B1WC gives orthorhombic CsNa₂TaSe₂S₂ (Fmm2, #42) (remark: doubtful: it includes the strain energy of another functional's geometry) a mixing enthalpy with respect to I4̄2m CsNa₂TaS₄ and I4̄2m CsNa₂TaSe₄ of -4.273 meV/atom.
r2SCAN-L gives monoclinic Mg₂IrZn₂ (C2/c, #15) a mean density of states in a window of roughly ±0.2 eV centred on EF of 0.376 states/eV per atom.